Computed values

the reaction Ru(chd)(CO)3* → Ru(cyclo[CH2CHCHCHCHCH])(CO)3* + H* on Ru(10-15), chd: 1,3-cyclohexadiene by harmonic transition-state theory on optB88-vdW//rev-vdW-DF2 (remark: the same calculation in rev-vdW-DF2 missed its lab check on barriers; an adsorbate's ring lies on the surface, and has nearly left its metal; the barrier may be far too high, as the path may not begin at the reactant's lowest pose; it probably has a faster way to split) => log10 of the reverse reaction rate per site in s⁻¹ at unit coverages and 300 °C -6.1
decomposition of SiH3Cl* to SiH3* + Cl* on Ni/Si-terminated NiSi(111) preloaded with 1.9 (Cp)/nm², supercell area of 1.54 nm² by harmonic transition-state theory on rev-vdW-DF2 (remark: this method missed its lab check on clean surfaces' barriers) => log10 of the reverse reaction rate per site in s⁻¹ at unit coverages and 300 °C -1.4, base-10 logarithm of the reaction probability per incident gas molecule at 300 °C, if not blocked by the layer -1.0
the reaction Ir(MeCp)(chd)* → Ir(cyclo[C(CH2)CHCHCHCH])(chd)* + H* on Ir(111), chd: 1,3-cyclohexadiene by harmonic transition-state theory on optB88-vdW//rev-vdW-DF2 (remark: the same calculation in rev-vdW-DF2 missed its lab check on barriers; an adsorbate's ring lies on the surface, and has nearly left its metal) => log10 of the reverse reaction rate per site in s⁻¹ at unit coverages and 300 °C -14.6
reaction CH* → C* + H* on Co/Si-terminated CoSi(100) precovered with 15.4 Si per nm², supercell area of 1.17 nm² by harmonic transition-state theory on rev-vdW-DF2 (remark: this method missed its lab check on clean surfaces' barriers; the surface itself rearranges; the layer rearranges into a higher form than its reference, and a lower one may exist) => log10 of the reverse reaction rate per site in s⁻¹ at unit coverages and 300 °C 1.0
formation of CH3* and OH* from CH3OH* on rhodium (211) precovered with CO at an areal density of 9.4 × 10¹⁴ cm⁻², supercell area of 1.07 nm² by harmonic transition-state theory on RPBE//rev-vdW-DF2 (remark: the layer rearranges into a higher form than its reference, and a lower one may exist) => log10 of the reverse reaction rate per site in s⁻¹ at unit coverages and 300 °C -0.8
the reaction NH3* → NH2* + H* on Mo(110) precovered with 2.3 (EtCp) per nm², 1.75 nm² cell by harmonic transition-state theory on RPBE//rev-vdW-DF2 => log10 of the reverse reaction rate per site in s⁻¹ at unit coverages and 300 °C 2.7
the reaction SiBr2I2* → SiBrI2* + Br* on Si/Ti-terminated C54-TiSi2(131) (axes a < b < c) by harmonic transition-state theory on rev-vdW-DF2 (remark: this method missed its lab check on barriers; it probably has a faster way to split; an earlier saddle may be higher; a reactant or product has no intact minimum) => log10 of the reverse reaction rate per site in s⁻¹ at unit coverages and 300 °C 0.5
the reaction SiI3OC(CH3)(CHC(CH3)(O))* → acac* + SiI3* on Co/Si-terminated CoSi2(110), acac: acetylacetonate by harmonic transition-state theory on rev-vdW-DF2 (remark: this method missed its lab check on barriers; a lower path, on which other bonds change too, may exist) => log10 of the reverse reaction rate per site in s⁻¹ at unit coverages and 300 °C -1.6, log10 γ at 300 °C, γ = reaction probability per gas-surface collision 0.0
Cl elimination from adsorbed SiHCl3 to adsorbed SiHCl2 on Si-terminated Mo3Si(110) already carrying 8.9 Cl/nm², supercell area of 1.35 nm² by harmonic transition-state theory on r2SCAN+rVV10//rev-vdW-DF2 (remark: the same calculation in rev-vdW-DF2 missed its lab check on clean surfaces' barriers; the layer rearranges into a higher form than its reference, and a lower one may exist; the saddle has no imaginary mode on a rigid slab; the surface itself rearranges; DFT didn't follow the whole path; the saddle is mainly another motion than the bond's breaking) => log10 of the reverse reaction rate per site in s⁻¹ at unit coverages and 300 °C 0.7
reaction SiH3CH3* → CH3* + SiH3* on Si-terminated tetragonal WSi2(112) precovered with 14.5 Si per nm², supercell area of 1.24 nm² by harmonic transition-state theory on optB88-vdW//rev-vdW-DF2 (remark: the same calculation in rev-vdW-DF2 missed its lab check on clean surfaces' barriers; the surface itself rearranges; an adsorbed state may be short-lived; the layer rearranges into a lower form than its reference; the search may have missed a lower arrangement of the layer) => log10 of the reverse reaction rate per site in s⁻¹ at unit coverages and 300 °C -20.9
the reaction SiH3CH3* → CH3* + SiH3* on Si-terminated IrSi(011) (axes b < a < c) precovered with 2.5 CH2CHCH2 per nm², 1.57 nm² cell by harmonic transition-state theory on RPBE//rev-vdW-DF2 (remark: the layer rearranges into a higher form than its reference, and a lower one may exist) => log10 of the reverse reaction rate per site in s⁻¹ at unit coverages and 300 °C -14.9
reaction Hf(CH3)2Cp2* → Hf(cyclo[CCHCHCHCH])(CH3)2(Cp)* + H* on Si-terminated HfSi(210) (axes b < c < a) by harmonic transition-state theory on RPBE//rev-vdW-DF2 (remark: an adsorbate's ring lies on the surface, and has nearly left its metal) => log10 of the reverse reaction rate per site in s⁻¹ at unit coverages and 300 °C 10.2
reaction Cu(hfac)(cod)* → Cu(cod)* + hfac* on Al/Cu-terminated θ-CuAl2(101), cod: 1,5-cyclooctadiene, hfac: hexafluoroacetylacetonate by harmonic transition-state theory on optB88-vdW//rev-vdW-DF2 (remark: the same calculation in rev-vdW-DF2 missed its lab check on barriers; the surface itself rearranges; it probably has a faster way to split) => log10 of the reverse reaction rate per site in s⁻¹ at unit coverages and 300 °C 6.7
surface reaction CCN_ads → CN_ads + C_ads at the Al/Co-terminated (110) surface of CoAl by harmonic transition-state theory on rev-vdW-DF2 (remark: this method missed its lab check on barriers) => log10 of the reverse reaction rate per site in s⁻¹ at unit coverages and 300 °C -2.7
reaction MoH2(NH3)Cp2* → MoH2Cp2* + NH3* on Mo/N-terminated β-Mo2N(001) by harmonic transition-state theory on RPBE//rev-vdW-DF2 (remark: an adsorbate's ring lies on the surface, and has nearly left its metal; the program warned about an electronic state; the barrier may be far too high, as the path may not begin at the reactant's lowest pose) => log10 of the reverse reaction rate per site in s⁻¹ at unit coverages and 300 °C -3.2
Zn(C2H5)2F* → Zn(C2H5)2* + F* on W(110) by harmonic transition-state theory on r2SCAN+rVV10//rev-vdW-DF2 (remark: the same calculation in rev-vdW-DF2 missed its lab check on barriers; further bonds break past the saddle) => log10 of the reverse reaction rate per site in s⁻¹ at unit coverages and 300 °C 10.5
fluorine loss from adsorbed SiClF2 (SiClF2* → SiClF* + F*) on the Mo/Si-terminated (110) slab of tetragonal MoSi2 by harmonic transition-state theory on RPBE//rev-vdW-DF2 => log10 of the reverse reaction rate per site in s⁻¹ at unit coverages and 300 °C 11.9
reaction NiCl* → Ni* + Cl* on Ni-terminated δ-Ni2Si(100) (axes b < a < c) precovered with 15.3 Si per nm², supercell area of 1.05 nm² by harmonic transition-state theory on r2SCAN+rVV10//rev-vdW-DF2 (remark: the same calculation in rev-vdW-DF2 missed its lab check on clean surfaces' barriers; the barrier may be far too high, as the path may not begin at the reactant's lowest pose) => log10 of the reverse reaction rate per site in s⁻¹ at unit coverages and 300 °C 4.6
the reaction HCl* + O* → OH* + Cl* on Al-terminated NiAl(100) by harmonic transition-state theory on RPBE//rev-vdW-DF2 (remark: no saddle, as the path falls straight to the products; a reactant or product has no intact minimum) => log10 of the reverse reaction rate per site in s⁻¹ at unit coverages and 300 °C 0.4
I2* dissociation into 2 I* on the Si/Ti-terminated Ti5Si3(0001) surface by harmonic transition-state theory on rev-vdW-DF2 (remark: this method missed its lab check on barriers; the program warned about an electronic state; no saddle was found on the path; a reactant or product has no intact minimum) => log10 of the reverse reaction rate per site in s⁻¹ at unit coverages and 300 °C -16.0
reaction Hf(CH3O)(MeCp)2N* → Hf(MeCp)2N* + CH3O* on Hf/N-terminated HfN(100) by harmonic transition-state theory on optB88-vdW//rev-vdW-DF2 (remark: the same calculation in rev-vdW-DF2 missed its lab check on barriers; an adsorbate's ring lies on the surface, and has nearly left its metal) => log10 of the reverse reaction rate per site in s⁻¹ at unit coverages and 300 °C 1.4
dissociation of adsorbed AlH3Cl into adsorbed AlH2Cl and H on the Al/Ru-terminated RuAl(110) surface by harmonic transition-state theory on rev-vdW-DF2 (remark: this method missed its lab check on barriers) => log10 of the reverse reaction rate per site in s⁻¹ at unit coverages and 300 °C 3.1
reaction Ti(NH3)CpCl3* → Ti(HCl)(NH2)CpCl2* on N/Ti-terminated TiN(100) by harmonic transition-state theory on RPBE//rev-vdW-DF2 (remark: the path's real top is probably higher; probably too high; only an estimate, as no saddle converged) => log10(k_rev/s⁻¹) at 300 °C 7.4
the reaction ScI* + H* → Sc* + HI* on Sc/Si-terminated ScSi(010) (axes c < a < b) by harmonic transition-state theory on optB88-vdW//rev-vdW-DF2 (remark: the same calculation in rev-vdW-DF2 missed its lab check on barriers; the saddle is mainly another motion than the bond's breaking) => log10 of the reverse reaction rate per site in s⁻¹ at unit coverages and 300 °C 12.9
the reaction Si2H6* + Br* → SiH3SiH2* + HBr* on Si-terminated TaSi2(10-12) precovered with 7.9 Br per nm², 1.53 nm² cell by harmonic transition-state theory on rev-vdW-DF2 (remark: this method missed its lab check on clean surfaces' barriers; the surface itself rearranges; an adsorbed state may be short-lived; the layer has a lower arrangement that the search missed; the barrier may be too high, as the path starts above the reactants' lowest state; the layer rearranges into a higher form than its reference, and a lower one may exist; may include a further rebuilding of the surface) => log10 of the reverse reaction rate per site in s⁻¹ at unit coverages and 300 °C 2.6
reaction Cu(P(CH3)3)(Cp)* → Cu(Cp)* + P(CH3)3* on Cu(111) by harmonic transition-state theory on RPBE//rev-vdW-DF2 => log10 of the reverse reaction rate per site in s⁻¹ at unit coverages and 300 °C 2.8, log10 γ at 300 °C, γ = reaction probability per gas-surface collision -11.4